Calculated properties

As measured, MnF3 (C2/c) has a formation enthalpy of -2.7753 eV/atom (298 K). We ran r2SCAN+U on tetragonal MnF$_{3}$ [I4/mcm] and found that its energy of formation is -2.75 eV per atom.
We ran r2SCAN on NaMnInS3 [Cmcm] and found that its energy of formation is -1.00 eV per atom.
When rhombohedral Ce$_{2}$N [R-3m] is calculated with r2SCAN, the energy of formation is -1.02 eV per atom.
When rhombohedral CdIr$_{3}$Ba$_{2}$ [R-3m] is calculated with r2SCAN, the energy of formation is -0.12 eV per atom.
When trigonal AlCo$_{2}$Si$_{2}$ [P-3m1] is calculated with r2SCAN, the energy of formation is -0.45 eV per atom.
We ran r2SCAN on orthorhombic Sr$_{2}$BaAs$_{2}$ [Pnma] and found that its energy of formation is -1.28 eV per atom.
We ran PBE0 on RbTl4F5 [C2] and found that its energy of formation is -1.93 eV per atom.
We ran r2SCAN+rVV10 on Ba4SbCl5 [Immm] and found that its energy of formation is -2.54 eV per atom.
When K8Cu2Mo3O16 [P1] is calculated with r2SCAN, the energy of formation is -1.92 eV per atom.
We ran r2SCAN+rVV10 on rhombohedral SnBiI$_{2}$ [R-3m] and found that its energy of formation is -0.36 eV per atom.
We ran r2SCAN on RuSi4P4 [Cc] and found that its energy of formation is -0.36 eV per atom.
Experimentally, LaNi3 (R-3m) has a formation enthalpy of -84.1 kJ/mol. We ran r2SCAN on LaNi3 [R-3m] and found that its energy of formation is -0.26 eV per atom.
When rhombohedral Sc$_{3}$TiB$_{4}$O$_{12}$ [R32] is calculated with PBE, the energy of formation is -2.82 eV per atom.
When CoCrO(AsO4) [C2/c] is calculated with HSE06, the energy of formation is -1.69 eV per atom.
We ran r2SCAN on trigonal IrMgNaH$_{6}$ [P3m1] and found that its energy of formation is -0.41 eV per atom.
In experiments on AgAsSe2 (phase not stated), the formation enthalpy is -54.4 kJ/mol (298 K, EMF). When orthorhombic AgAsSe$_{2}$ [Pbam] is calculated with r2SCAN, the energy of formation is -0.08 eV per atom.
We ran r2SCAN on tetragonal TcV$_{2}$Si [P4$_{1}$22] and found that its energy of formation is -0.65 eV per atom.
We ran PBE on orthorhombic AgK$_{2}$As [Cmcm] and found that its energy of formation is -0.41 eV per atom.
When monoclinic Au$_{2}$PtLiO$_{4}$ [P2/m] is calculated with r2SCAN, the energy of formation is -0.70 eV per atom.
When orthorhombic GaLiO$_{2}$ [Cmc2$_{1}$] (nonmagnetic calculation) is calculated with r2SCAN, the energy of formation is -2.15 eV per atom.
We ran r2SCAN+rVV10 on monoclinic BeB$_{5}$Se [C2/m] and found that its energy of formation is -0.01 eV per atom.
We ran r2SCAN+rVV10 on triclinic K$_{3}$As$_{7}$ [P-1] and found that its energy of formation is -0.43 eV per atom.
When MgTiCo2 [Fm-3m] is calculated with PBE, the energy of formation is -0.21 eV per atom.
We ran r2SCAN on Hg [P63/mmc] (no spin) and found that its energy of formation is 0.00 eV per atom.